Computed values

With r2SCAN+rVV10, we obtain for MnFeAu<sub>2</sub> in Fm-3m, cubic an atomic volume of 16 Å³ per atom.

With DFT (r2SCAN), we obtain for MgPdO<sub>3</sub> in R-3, rhombohedral a magnetic moment of 0.0 Bohr magnetons per atom.

Calculations on Sc2Pt3Ge2 in Pbam with DFT (r2SCAN) yield an enthalpy of formation of -1.1 eV per atom.

With DFT (r2SCAN), we obtain for Fe<sub>3</sub>Ni in P4/mmm, tetragonal an enthalpy of formation of 0.0 eV per atom.

Calculations on LiScTiO4 in C2 with DFT (r2SCAN) yield a volumetric mass density of 3.57 g/cc and an atomisation energy per atom of 6.35 eV per atom.

With DD-r2SCANH with spin-orbit coupling, we obtain for K<sub>3</sub>CuC<sub>4</sub> in Ibam, orthorhombic a lowest direct band-to-band transition energy minus band gap in DD-r2SCANH of 0.04 eV.

Calculations on LiMn<sub>2</sub>Cl<sub>4</sub> in P-3m1, trigonal with r2SCAN+U+rVV10 yield a magnetic moment of 0.0 Bohr magnetons per atom.

With r2SCAN+rVV10, we obtain for K2NaCuCl6 in P21/c a volumetric mass density of 2.59 g/cc and an atomisation energy per atom of 3.09 eV per atom.

With r2SCAN+rVV10, we obtain for Cd3MnSe4 in P-43m an enthalpy of formation of -0.8 eV per atom.

Calculations on NbBrF<sub>8</sub> in C2, monoclinic with r2SCAN+rVV10 yield a volumetric mass density of 3.36 g/cc, a decomposition energy (negative if stable) of 13 meV atom⁻¹ and an atomisation energy per atom of 3.92 eV per atom.

With DFT (r2SCAN), we obtain for NiIr5Si4 in P-3m1 an enthalpy of formation of -0.6 eV per atom.

With DFT (r2SCAN), we obtain for KCu<sub>2</sub>F<sub>5</sub> in C2/c, monoclinic a maximum local magnetic moment of 0.74 Bohr magnetons, a magnetic polarization J of 0.00 T and a FM stabilisation energy against the most favourable competing order of -42 meV per magnetic atom.

Calculations on Al<sub>2</sub>O<sub>2</sub>ClF in P2<sub>1</sub>/m, monoclinic with vdW-DF-cx yield a volumetric mass density of 2.89 g/cc and a decomposition energy (negative if stable) of 22 meV atom⁻¹.

Calculations on Ti2SnSb3 in Cmcm with DFT (r2SCAN) yield a volumetric mass density of 7.39 g/cc, a decomposition energy (negative if stable) of 34 meV atom⁻¹, an atomisation energy per atom of 3.74 eV per atom and a N(E<sub>F</sub>) of 0.61 per eV per atom.

With DFT (PBE), we obtain for Ta<sub>4</sub>Ni<sub>11</sub> in C2/m, monoclinic an enthalpy of formation of -0.4 eV per atom.

Calculations on indium selenide iodide in R3m, rhombohedral with r2SCAN+rVV10, harmonic yield a min ω<sub>opt</sub>(Γ) (r2SCAN, < 0 if imaginary) of 20 1/cm, a r2SCAN frequency of the highest-lying Γ phonon before the LO-TO correction of 224 1/cm, an ω<sub>min</sub> at cell-doubling q-points (r2SCAN, negative if imaginary) of 15 1/cm, a largest imaginary phonon frequency (r2SCAN, given as negative, 0 if none) of 0 1/cm, an ω<sub>max</sub> (r2SCAN) of 236 1/cm and a ⟨ω<sub>ph</sub>⟩ (r2SCAN) of 112 1/cm.

With r2SCAN+U+rVV10, we obtain for Fe<sub>2</sub>OF<sub>4</sub>·4H<sub>2</sub>O in C2/m, monoclinic an enthalpy of formation of -1.6 eV per atom.

Calculations on CaMg2Zn3P4 in P-3m1 with r2SCANh yield a calculated smallest direct gap of 2.31 eV and a volumetric mass density of 3.62 g/cc.

Calculations on TiFeGe in P-62m, hexagonal with DFT (r2SCAN) yield a shear modulus μ of 77 GPa and a modulus of elasticity in tension of 196 GPa.

With DFT (r2SCAN), we obtain for HfBe in Pm-3m, cubic a shear modulus μ of 75 GPa and a modulus of elasticity in tension of 188 GPa.

Calculations on YIr<sub>2</sub>P<sub>2</sub> in P3<sub>1</sub>21, trigonal with DFT (r2SCAN) yield an enthalpy of formation of -1.0 eV per atom.

Calculations on HfOsB in P-62m, hexagonal with DFT (r2SCAN) yield a volumetric mass density of 16.07 g/cc, a decomposition energy (negative if stable) of 26 meV atom⁻¹, an atomisation energy per atom of 7.66 eV per atom and a N(E<sub>F</sub>) of 0.22 per eV per atom.

With r2SCAN+rVV10, we obtain for rubidium lead trichloride in Pnma, orthorhombic a volumetric mass density of 4.40 g/cc, a decomposition energy (negative if stable) of 18 meV atom⁻¹ and an atomisation energy per atom of 3.37 eV per atom.

With DFT (PBE), we obtain for NaHfFeH<sub>6</sub> in F-43m, cubic (treated as non-magnetic) an atomic volume of 8 Å³ per atom.